formula & system & functional & remark & Nb contribution to the conduction band minimum [%] & exchange splitting of the conduction band minimum (minority minus majority spin) [eV] \\
\hline
β-Ga2O3 (C2/m) with Nb on 8.33% of the Ga sites (3.2×10²¹ cm⁻³) & periodic array of neutral dopants, site beside 6 O, at the undoped r2SCAN lattice, site symmetry m, no spin-orbit coupling & TASK on r2SCAN geometries & not checked against measurements; dopant states pin the Fermi level, so the carrier count is an estimate & 5.0 & 0.053 \\